Within r2SCAN with semicore states, an In atom (bonded to 6 O at 2.09 to 2.35 Å) in low-density non-crystalline InGaZnO<sub>4</sub> (mass density 4.75 g/cm³) (defect-free, quenched sample 8) (remark: such values missed their lab check, which had only other elements; a learned potential made the glass) is found to have a nuclear quadrupole interaction constant C_Q(¹¹⁵In) of -134 MHz.